wurtzite AlN, P dopant on a N site, growth conditions giving the lowest defect formation energy by r2SCAN with HSE06 band edges => formation energy (E_F = E_g/2) 2.77 eV